Calculations on Sc2SnHfO6 in R-3 (under 3 GPa pressure) with r²SCAN+rVV10 (remark: doubtful) yield an effective mass of electrons of 1.05 mₑ.